Calculated properties

| Compound | Case | Method | Remark | Lower limit of log10 r_uptake(Cu(111)) − log10 r_uptake(SiOCH) at 150 °C | Lower limit of log10 r_uptake(Cu(111)) − log10 r_uptake(SiOCH) at 250 °C | Lower limit of log10 r_uptake(Cu(111)) − log10 r_uptake(SiOCH) at 350 °C | Orders of magnitude by which uptake on Cu(111) is faster than on SiOCH at 150 °C, upper limit | Orders of magnitude by which uptake on Cu(111) is faster than on SiOCH at 250 °C, upper limit | Orders of magnitude by which uptake on Cu(111) is faster than on SiOCH at 350 °C, upper limit |
|---|---|---|---|---|---|---|---|---|---|
| bare Cu(111) surface versus a methylated amorphous SiO₂ surface used to model SiOCH, with 2.8 Si-CH₃ and 1.4 OH per nm² | initial uptake of tricarbonyl(1,3-cyclohexadiene)ruthenium after the inhibitor (dimethylamino)trimethylsilane (100 Pa; a layer with a one-molecule gap in each cell wherever it stays, which leaves SiOCH with none), under 10 Pa of precursor | transition-state theory on r2SCAN+rVV10 (no better than guessing on published processes) | this method missed its lab check on sticking probabilities; first steps on ideal surfaces, not a film's selectivity; one patch of a glass that a learned potential made; the limits are for a further step that takes 1 s or no time; the slab may have a lower form; this approach missed its lab check on selectivity | 14.6 | 12.8 | 9.5 | 15.6 | 14.8 | 13.5 |